HSE06 (partly with r2SCAN force constants) + T-matrix and Boltzmann transport run on β-silicon nitride, As atom occupying a N lattice site, defect conc. 1E20/cm3, charge-neutral, N site (Wyckoff 6h), off-center As in the optimized geometry (remark: the same calculation in r2SCAN missed its lab check; may not be converged in the phonon mesh; this method makes the pure crystal's conductivity far too high) finished: 300 K lattice thermal conductivity k⊥c = 58.5 W m⁻¹ K⁻¹, κph(300 K) along c = 103 W m⁻¹ K⁻¹
PBEsol (partly with r2SCAN force constants) + T-matrix and Boltzmann transport run on bixbyite indium(III) oxide, indium monovacancy (V_In), In(C2) site, q = -3, without phonon-carrier scattering (remark: the same calculation in r2SCAN missed its lab check on dopants that give free carriers; the defect's scattering is probably a little low; the change in the bonds probably reaches beyond the atoms calculated; a lower structure may have been missed; this charge state may not be the stable one) finished: lattice contribution to the thermal conductivity at 300 K with 1 × 10¹⁷ defects per cm³ = 12.8 W m⁻¹ K⁻¹, κ_lat(300 K) at a defect concentration of 1×10¹⁸ cm⁻³ = 12.7 W m⁻¹ K⁻¹, phonon contribution to the thermal conductivity at 300 K with 1 × 10¹⁹ defects per cm³ = 12.3 W m⁻¹ K⁻¹, kph (300 K, defect conc. 1e20 cm⁻³) = 9.60 W m⁻¹ K⁻¹
HSE06 (partly with r2SCAN force constants) + T-matrix and Boltzmann transport run on 3C-silicon carbide, Cd atom occupying a Si lattice site, charge state +1, 3 unpaired electrons, free-carrier scattering neglected, defect concentration 1 × 10²⁰ cm⁻³ (remark: the same calculation in r2SCAN missed its lab check on dopants that give free carriers; the defect's scattering is probably a little low; leaves out scattering by the defect's spin or reorientation; may not be converged in the phonon mesh; from a small supercell, whose images affect the defect strongly) finished: phonon thermal conductivity kph at 300 K for a Casimir length of 20 nm = 30.2 W m⁻¹ K⁻¹, phonon thermal conductivity kph at 300 K for a Casimir length of 100 nm = 65.6 W m⁻¹ K⁻¹, phonon thermal conductivity kph at 300 K for a Casimir length of 1000 nm = 104 W m⁻¹ K⁻¹
PBEsol (partly with r2SCAN force constants) + T-matrix and Boltzmann transport run on cubic carbon (C) [Fd-3m], substitutional Sb atom, charge state q = 0, spin S = 1/2, defect density 1×10²⁰ cm⁻³ (remark: the same calculation in r2SCAN missed its lab check; leaves out scattering by the defect's spin or reorientation; rough, as its electronic state depends on the k-points; the force constants are rough; sensitive to a small gap between the defect's levels) finished: lattice thermal conductivity at 300 K with defect scattering from the mass difference only = 526 W m⁻¹ K⁻¹, phonon thermal conductivity at 300 K with defect-induced force-constant changes but no mass difference = 818 W m⁻¹ K⁻¹
r2SCAN + T-matrix and Boltzmann transport run on rutile GeO2 [P42/mnm], N on O's site, charge -1, no free-carrier scattering, 1e20 defects/cm³, averaged over directions (remark: this method missed its lab check on dopants that give free carriers; the defect's scattering is probably a little low) finished: phonon thermal conductivity kph at 300 K for a Casimir length of 20 nm = 14.8 W m⁻¹ K⁻¹, phonon thermal conductivity kph at 300 K for a Casimir length of 100 nm = 27.1 W m⁻¹ K⁻¹, phonon thermal conductivity kph at 300 K for a Casimir length of 1000 nm = 41.8 W m⁻¹ K⁻¹
r2SCAN + T-matrix and Boltzmann transport run on aluminum nitride (AlN), Zn at an interstitial site, defect charge q = 0, n_def = 1 × 10^20 cm^-3, orientation-averaged (remark: this method missed its lab check) finished: κ_lat at 300 K with defect-induced IFC changes alone (defect mass set to zero) = 167 W m⁻¹ K⁻¹
PBEsol (partly with r2SCAN force constants) + T-matrix and Boltzmann transport run on zincblende GeSi, C atom occupying a Si lattice site, ordered structure, neutral charge state, defect concentration 1×10²⁰ cm⁻³ (remark: the same calculation in r2SCAN missed its lab check; the real, disordered material conducts heat much less well) finished: phonon thermal conductivity kph at 300 K for a Casimir length of 20 nm = 7.77 W m⁻¹ K⁻¹, phonon thermal conductivity kph at 300 K for a Casimir length of 100 nm = 17.5 W m⁻¹ K⁻¹, phonon thermal conductivity kph at 300 K for a Casimir length of 1000 nm = 39.4 W m⁻¹ K⁻¹
r2SCAN + T-matrix and Boltzmann transport run on corundum (aluminum oxide), Li at an interstitial site, defect charge +1, conc. 1E20 cm-3, w/o free-carrier scattering, directional avg. (remark: this method missed its lab check on dopants that give free carriers; the defect's scattering is probably a little low) finished: phonon thermal conductivity kph at 300 K for a Casimir length of 20 nm = 12.1 W m⁻¹ K⁻¹, phonon thermal conductivity kph at 300 K for a Casimir length of 100 nm = 20.4 W m⁻¹ K⁻¹, phonon thermal conductivity kph at 300 K for a Casimir length of 1000 nm = 30.6 W m⁻¹ K⁻¹